Simulation summary

According to r²SCAN, O-deficient site (V_O) with 2 H added, close to the monoclinic HfO<sub>2</sub>(001)/a-SiO<sub>2</sub> interface (5.9 Å from interface 1 in m-HfO<sub>2</sub>) (remark: one site in one model; a metastable level in HSE06; the passivant doesn't stay bonded at the defect; the same calculation in HSE06 missed its lab check) has a trap level E<sub>t</sub>(+4/+3) above E<sub>V</sub> of monoclinic HfO<sub>2</sub> of 2.64 eV.